Simulation summary

BeLiN [P63/mmc] by GGA-PBE → calculated density 2.11 g/cm^3, cohesive energy 4.37 eV/atom
Co2MoV [Fm-3m] by GGA-PBE → calculated density 8.50 g/cm^3, energy relative to the most stable decomposition products 229 meV/atom, cohesive energy 5.35 eV/atom, total density of states (TDOS) at E_F 1.01 per eV per atom
BiCaK [Pnma] by r2SCAN+rVV10 → calculated density 4.29 g/cm^3, energy relative to the most stable decomposition products -70 meV/atom, cohesive energy 2.77 eV/atom
Co2Gd2Ba4O11 [Cm] by r²SCAN → calculated density 6.03 g/cm^3, cohesive energy 5.62 eV/atom